Computed values

- Ta4FeZn intermetallic (P4/mcc, no. 124), (101) facet, 7.8 Å thick layer: DFT-PBEsol vacuum work function 4.4 eV
- SrGaN (P4/nmm), (100) surface, 7.5 Å film: DFT-r2SCAN vacuum work function 2.3 eV
- Ag2AuIn intermetallic (P3m1, no. 156), (11-20) facet, 7.5 Å thick layer: WC vacuum work function 4.2 eV
- Ag2Cu3 (I4/mmm), (101) surface, 8.2 Å film: DFT-r2SCAN vacuum work function 4.3 eV
- titanium palladium phosphide TiPdP (Pnma, no. 62), (001) facet, 3.6 Å thick layer: DFT-HSE06 vacuum work function 3.3 eV
- Nb2CSSe (P3m1, no. 156), freestanding sheet, 2L: r2SCAN+rVV10 (remark: doubtful) vacuum work function 5.2 eV
- Zr2GaC (P63/mmc), (10-10) surface, 14.3 Å film: DFT-PBEsol vacuum work function 3.8 eV
- CaMg2Cu4 intermetallic (I4/mmm, no. 139), (100) facet, 9.9 Å thick layer: r2SCAN+rVV10 vacuum work function 4.0 eV
- MnSbTe (P3m1, no. 156), freestanding sheet, 2L: DFT (LDA) (remark: doubtful) vacuum work function 5.0 eV
- zirconium aluminum nitride Zr2AlN (R-3m, no. 166), (11-20) facet, 8.0 Å thick layer: r2SCAN+rVV10 vacuum work function 3.3 eV
- ZrAuZn2 intermetallic (Fm-3m, no. 225), (110) facet, 6.7 Å thick layer: DFT-r2SCAN vacuum work function 4.2 eV
- BaCa2Zn2Ga2 (R-3m), (11-20) surface, 9.1 Å film: DFT-HSE06 vacuum work function 3.1 eV
- calcium copper phosphide CaCu4P2 (P42/mnm, no. 136), (001) facet, 7.5 Å thick layer: SOGGA vacuum work function 4.3 eV
- FePt2 intermetallic (I41/amd, no. 141), (001) facet, 11.5 Å thick layer: DFT (LDA) vacuum work function 5.2 eV
- Mn3Sn intermetallic (P63/mmc, no. 194), (10-10) facet, 4.6 Å thick layer: DFT-HSE06 (remark: doubtful) vacuum work function 4.2 eV
- SiTe (silicon monotelluride), Ga atom occupying a Si lattice site (GaSi) in a sheet, substituted fraction x = 1/18: DFT-HSE06 (remark: doubtful) vacuum work function 4.3 eV
- Pd3Zn2Al2 (R-3m), (0001) surface, 6.8 Å film: WC (remark: doubtful) vacuum work function 3.7 eV
- Pt2Cu13 (P-1), (100) surface, 10.6 Å film: rev-vdW-DF2 vacuum work function 4.8 eV
- Y4Ag intermetallic (I4/mmm, no. 139), (101) facet, 6.9 Å thick layer: SOGGA vacuum work function 2.9 eV
- tantalum tungsten nitride TaWN (P31m, no. 157), (10-10) facet, 4.5 Å thick layer: r2SCAN+D3(BJ)-ATM vacuum work function 3.9 eV
- PdZn5 intermetallic (Cmmm, no. 65), (010) facet, 11.5 Å thick layer: AM05 vacuum work function 3.3 eV
- ruthenium platinum oxide RuPtO4 (P21/c, no. 14), (010) facet, 9.0 Å thick layer: optB86b-vdW vacuum work function 6.4 eV
- RhCu2Al3 intermetallic (P-3m1, no. 164), (11-20) facet, 8.4 Å thick layer: HISS vacuum work function 4.8 eV
- TaAl6 intermetallic, thin (101)-oriented layer, thickness ≈ 8 Å, indexed as {771} in the underlying cubic cell, Cu substituted for the outermost Al: DFT-PBEsol vacuum work function 4.2 eV